Calculated properties

Within GGA-PBEsol, the CdZn3Se2Te2 (0 1 0) surface (Cm, monoclinic) (film 6.3 angstroms in thickness) is found to have a valence band maximum below the vacuum level of 5.62 eV.
Within HSE12+SOC, the (1 0 0) facet of barite (barium sulfate) (film 8.8 angstroms in thickness) is found to have a valence band maximum below the vacuum level of 7.45 eV.
Within HSE, the BaN3Cl (0 1 0) surface (P21/m, monoclinic) (film 4.4 angstroms in thickness) is found to have a valence band maximum below the vacuum level of 7.25 eV.
the Ge5Si (0 1 0) surface (P21/m, monoclinic) (hydrogen-terminated film, 8.0 Å thick) was studied in SCAN, where its valence band maximum below the vacuum level equals 4.63 eV.
Within DFT-LDA, the Na4SnSe4 (1 0 1) surface (P-421c, tetragonal) (film 10.8 angstroms in thickness) is found to have a valence band maximum below the vacuum level of 4.63 eV.
the In3AsSSe2 (1 0 0) surface (Pmn21, orthorhombic) (film 4.1 angstroms in thickness) was studied in HISS, where its valence band maximum below the vacuum level equals 6.63 eV.
A two-dimensional crystal of TiSn4Se10 was studied in vdW-DF3-opt1, where its valence band maximum below the vacuum level equals 5.95 eV.
Within r²SCAN+D3(BJ), a two-dimensional crystal of YAsS4 (P-1, triclinic) (thickness of 2 layers) is found to have a valence band maximum below the vacuum level of 6.78 eV.
the GaAlSSe2 (0 1 0) surface (Cc, monoclinic) (film 17.2 angstroms in thickness) was studied in r²SCAN, where its valence band maximum below the vacuum level equals 6.19 eV.
Within r²SCAN, I substituting for Br in a sheet of NbS2Br2 (1 in 12) is found to have a valence band maximum below the vacuum level of 5.87 eV.
A slab model of the (100) surface of AgZnVO4 (thickness ≈ 8 Å) was studied in GGA-PBEsol, where its valence band maximum below the vacuum level equals 6.86 eV.
Within HSE, the In4AlAs3Sb2 (0 1 0) surface (Cm, monoclinic) (film 6.5 angstroms in thickness) is found to have a valence band maximum below the vacuum level of 5.25 eV.
The (11-20) surface of LiBaBi (P63/mmc) (7.5 Å film) was studied in r²SCAN, where its valence band maximum below the vacuum level equals 3.38 eV.
the Ba2Y2O5 (0 1 0) surface (C2/m, monoclinic) (film 6.4 angstroms in thickness) was studied in HSE12, where its valence band maximum below the vacuum level equals 4.43 eV.
The (100) surface of Ca2PdH4 (I4/mmm) (7.0 Å film) was studied in r²SCAN, where its valence band maximum below the vacuum level equals 3.31 eV.
the CsTbS2 (11-20) surface (R-3m, rhombohedral) (film 4.1 angstroms in thickness) was studied in GGA-PBEsol, where its valence band maximum below the vacuum level equals 3.67 eV.
the TlHBr2 (1 0 0) surface (I4/mcm, tetragonal) (film 11.0 angstroms in thickness) was studied in HSE, where its valence band maximum below the vacuum level equals 6.67 eV.
Within GGA-PBEsol, the BaMgO2 (0 1 0) surface (Pnma, orthorhombic) (film 5.2 angstroms in thickness) is found to have a valence band maximum below the vacuum level of 3.77 eV.
Within HSE12, the (010) surface of Mg5CdS6 (C2/m) (5.5 Å film) is found to have a valence band maximum below the vacuum level of 5.09 eV.
The (0 0 1) facet of NaHF2 (sodium bifluoride) (Pnnm, orthorhombic) (film 8.6 angstroms in thickness) was studied in GGA-PBEsol, where its valence band maximum below the vacuum level equals 7.97 eV.
Within PBEsol+D3(BJ), the (001) surface of Mg2ZnO3 (P4/nmm) (12.7 Å film) is found to have a valence band maximum below the vacuum level of 4.81 eV.
the Cu2ZrF8 (1 0 1) surface (I422, tetragonal) (film 14.1 angstroms in thickness) was studied in GGA-PBEsol, where its valence band maximum below the vacuum level equals 8.19 eV.
A two-dimensional crystal of HgVO3 (P-1, triclinic) (thickness of 2 layers) was studied in DFT-LDA, where its valence band maximum below the vacuum level equals 8.00 eV.
Within rVV10, a two-dimensional crystal of MoReS4 (Pm, monoclinic) (thickness of 2 layers) is found to have a valence band maximum below the vacuum level of 4.84 eV.